First-principles data

We ran r²SCAN on the Al adatom on Al/Cu-terminated C2/m CuAl(001) (ideal cut, lowest-energy termination, cell with β = 125°) (remark: not checked against measurements) and found that its Vineyard prefactor for hopping along [0-10] is 3.8 THz and its TS imaginary frequency, magnitude, [0-10] direction is 2.3 THz.
When the Rh adatom on the Si-terminated B20 RhSi(111) surface (lowest-energy termination, no surface reconstruction) is calculated with r²SCAN (remark: not checked against measurements; uses lower magnetic states in which it wasn't relaxed; this ideal face wouldn't be stable in equilibrium), the harmonic TST rate prefactor ν0 is 16 THz and the magnitude of the transition-state imaginary frequency ν‡ is 1.6 THz.
When the Al adatom on Al/Mo-terminated A15 Mo3Al(100) (lowest-energy termination, no surface reconstruction) is calculated with r²SCAN (remark: not checked against measurements; may include the magnetism of the slab's underside; uses lower magnetic states in which it wasn't relaxed; this ideal face wouldn't be stable in equilibrium), the Vineyard attempt frequency (along the faster of two perpendicular surface axes) is 9.1 THz and the magnitude of the saddle's imaginary frequency (along the faster of two perpendicular surface axes) is 2.0 THz.
We ran r²SCAN on the aluminum vacancy at the aluminum-terminated (001) face of Al3Ti in the D022 structure (lowest-energy termination, no surface reconstruction) (remark: not checked against measurements) and found that its harmonic TST rate prefactor ν0 is 7.8 THz and its magnitude of the transition-state imaginary frequency ν‡ is 1.6 THz.
We ran r²SCAN on the Au vacancy on Al/Au-terminated fluorite AuAl2(110) (ideal bulk termination) (remark: not checked against measurements; its lowest form is Al vacancy plus Al on Au's site; a lower path may exist; may depend on the cell's size; this ideal face wouldn't be stable in equilibrium) and found that its Vineyard prefactor for hopping along [-110] is 6.7 THz and its TS imaginary frequency, magnitude, [-110] direction is 2.1 THz.
We ran r²SCAN on the Si adatom on the mixed Ru/Si-terminated RuSi(211) surface (CsCl structure) (ideal bulk termination) (remark: not checked against measurements; this ideal face wouldn't be stable in equilibrium) and found that its Vineyard prefactor for hopping along [01-1] is 13 THz and its TS imaginary frequency, magnitude, [01-1] direction is 0.8 THz.
We ran r²SCAN on Ru–Al vacancy pair in cubic ruthenium aluminide (space group Pm-3m, cubic) (remark: not checked against measurements; its lowest form is 2 × Ru vacancy plus Ru on Al's site; a lower path may exist; uses lower magnetic states in which it wasn't relaxed; an unusually large prefactor, for which the harmonic approximation is untested) and found that its harmonic transition state theory (hTST) attempt frequency is 6500 THz.
We ran r²SCAN on Si–vacancy pair on the Pd sublattice in hexagonal palladium silicide (space group P-62m, hexagonal) (remark: not checked against measurements; its lowest form is 2 × Pd vacancy plus Si interstitial; the vibrations may not be converged with the k-points; a lower path may exist; the crystal distorts easily, so it may depend on the cell; may be far off, as the crystal is nearly unstable) and found that its in-plane attempt frequency ν* (Vineyard), basal plane is 0.36 THz.
When a single Cu adatom on the fcc Cu (100) surface (ideal bulk termination) is calculated with r²SCAN (remark: not checked against measurements), the harmonic TST rate prefactor ν0 is 8.4 THz and the magnitude of the transition-state imaginary frequency ν‡ is 2.4 THz.
When the Si vacancy on the Ir/Si-terminated (010) surface of MnP-type IrSi (ideal bulk termination) is calculated with r²SCAN (remark: not checked against measurements; the perfect crystal would probably distort at 0 K; a lower path may exist; this ideal face wouldn't be stable in equilibrium; the crystal distorts easily, so it may depend on the cell), the Vineyard prefactor for hopping along [100] is 30 THz and the TS imaginary frequency, magnitude, [100] direction is 3.9 THz.
We ran r²SCAN on the Al vacancy on Al/Sc-terminated C15 Al2Sc(110) (lowest-energy termination, no surface reconstruction) (remark: not checked against measurements; its lowest form is Al vacancy plus Al on Sc's site plus Sc on Al's site; uses lower magnetic states in which it wasn't relaxed; this ideal face wouldn't be stable in equilibrium) and found that its Vineyard prefactor for hopping along [-110] is 4.7 THz and its TS imaginary frequency, magnitude, [-110] direction is 3.8 THz.
When the Lu vacancy on Al/Lu-terminated C15 Al2Lu(110) (lowest-energy termination, no surface reconstruction) is calculated with r²SCAN (remark: not checked against measurements; a lower electronic state may exist; this ideal face wouldn't be stable in equilibrium), the Vineyard prefactor for hopping along [-110] is 10 THz and the TS imaginary frequency, magnitude, [-110] direction is 1.6 THz.
When an adsorbed Rh atom on Al-terminated RhAl(111) (CsCl type) (lowest-energy termination, no surface reconstruction) is calculated with r²SCAN (remark: not checked against measurements; this ideal face wouldn't be stable in equilibrium), the harmonic TST rate prefactor ν0 is 10 THz and the magnitude of the transition-state imaginary frequency ν‡ is 2.4 THz.
When the Ru adatom on hcp Ru(10-12) (lowest-energy termination, no surface reconstruction) is calculated with r²SCAN (remark: not checked against measurements; uses lower magnetic states in which it wasn't relaxed), the Vineyard prefactor for hopping along [010] is 3.8 THz and the TS imaginary frequency, magnitude, [010] direction is 1.8 THz.
We ran r²SCAN on the Pt adatom on Al/Pt-terminated fluorite PtAl2(110) (ideal bulk termination) (remark: not checked against measurements; this ideal face wouldn't be stable in equilibrium) and found that its Vineyard frequency prefactor, [-110] crossing hop is 13 THz and its TS imaginary frequency, magnitude, across [-110] is 1.5 THz.
When the Al adatom on Al/Cu-terminated D513 Cu2Al3(10-10) (ideal cut, lowest-energy termination) is calculated with r²SCAN (remark: not checked against measurements; this ideal face wouldn't be stable in equilibrium), the Vineyard prefactor for hopping along [010] is 45 THz and the TS imaginary frequency, magnitude, [010] direction is 0.7 THz.